LaPdPtSi2 (P4/nmm)
functional: r2SCAN
N(EF): 0.47 per eV per atom

Sc5Al2As (I4/mcm, tetragonal)
functional: r2SCAN
N(EF): 0.61 per eV per atom

La3Ag3Ga2 (Cmcm)
functional: r2SCAN
N(EF): 0.99 per eV per atom

MnTa2Se2S4 (Cc, monoclinic)
functional: r2SCAN+rVV10
N(EF): 0.52 per eV per atom

Hf2TiFe3 (P4/mmm, tetragonal)
functional: r2SCAN
N(EF): 0.31 per eV per atom

HfCu6Al6 (Immm, orthorhombic)
functional: r2SCAN
N(EF): 0.30 per eV per atom

BaCu3P3 (Pm-3n)
functional: r2SCAN
N(EF): 0.45 per eV per atom

Cs3Na2CuF9 (P-3m1, trigonal)
functional: r2SCAN
N(EF): 0.66 per eV per atom

La5YGa6 (Cmmm, orthorhombic)
functional: r2SCAN
N(EF): 0.43 per eV per atom

Ba3Pt3Ga8 (Immm, orthorhombic)
functional: r2SCAN
N(EF): 0.26 per eV per atom

CuZnSe2 (Cm, monoclinic)
functional: r2SCAN
N(EF): 0.52 per eV per atom

Sr5Cd2Sb5F (Cmcm, orthorhombic)
functional: r2SCAN+rVV10
N(EF): 0.064 per eV per atom